Simulation summary

Crystal & Symmetry & System & Theory & Remark & Result \\
\hline
Pd$_3$S$_8$ & R-3 & N dopant on a S site (4-fold site), substituted fraction x = 1/24 & r2SCAN meta-GGA & - & lattice constant a 8.345 Å; cell parameter along the c axis 9.778 Å; average distance from the dopant site to its nearest neighbor 1.555 Å; change in average atomic volume -2.402 % \\
CaZrP$_2$ & R3m & (11-20) surface plane, 3.8 Å thick film & r2SCAN+SOC & - & VBM depth below vacuum 4.59 eV \\
Mn3FeB3C & Pm & - & MACE-MPA-0 (machine-learned potential) & - & cell volume per atom 7.6 Å³/atom \\
Ti$_2$MnIr$_2$NiAl$_2$ & P-4m2 & Au dopant on an Ir site (site 1 of 2), substituted fraction x = 1/8 & mBEEF & - & electronic density of states near the Fermi level (within about 0.4 eV) 0.350 states/eV per atom \\
Ir & P63/mmc & (0001) surface, 4.4 Å film & MEAM (force field) & - & E$_{surf}$ 2.79 J/m2 \\
BiAlO$_3$ & Pnma & - & BEEF-vdW & doubtful: it includes the strain energy of another functional's geometry & E$_{form}$ -2.12 eV/atom \\
SiSb$_4$Te$_7$ & P-3m1 & Bi dopant on a Si site, substituted fraction x = 1/4 & MACE-MPA-0 (machine-learned potential) & doubtful: it includes the strain energy of another functional's geometry & ΔE$_{sub}$ -0.59 eV \\
BaPdInSn$_2$ & I4mm & (100) surface plane, 7.3 Å thick film & DFT-LDA & - & work function φ 3.53 eV \\
Rb$_2$CuTaS$_4$ & Fddd & neutral Ta-on-Cu antisite defect, pure-element reservoirs, 32-atom supercell & r2SCAN meta-GGA & - & formation energy 0.90 eV \\
HfSeH$_2$ & R-3m & sheet, 2-layer-thick film & rVV10 & - & VBM depth below vacuum 5.64 eV \\
Ir$_2$CuAl$_4$ & R-3m & - & optB88-vdW & - & electronic density of states near the Fermi level (within about 0.4 eV) 0.289 states/eV per atom \\
LiGaPb$_2$O$_6$ & P-31m & Sb dopant on a Pb site, substituted fraction x = 1/6 & DFT-LDA & doubtful: it includes the strain energy of another functional's geometry & ΔE$_{sub}$ -2.42 eV \\
Ga$_2$PdSc$_4$Zn & R$\bar{3}$m & - & SevenNet-0 (machine-learned potential) & without LO-TO splitting & highest Γ-point phonon frequency 168 1/cm \\
MgTaPt$_2$ & - & (110) film, thickness ≈ 12 Å, In substituted for the outermost Mg & HSE06 hybrid DFT & - & work function φ 4.65 eV \\
Ge$_3$Si & P2$_1$/m & (010) surface plane, 11.8 Å layer with hydrogen surface passivation & DFT-LDA & doubtful: it includes the strain energy of another functional's geometry & surface energy referenced to the bulk and molecular H$_2$ 0.260 J/m2 \\
Rb$_2$AuCl & R-3m & Se dopant on a Cl site, substituted fraction x = 1/7 & EV93 & - & net spin magnetisation per cell 0.999 μB \\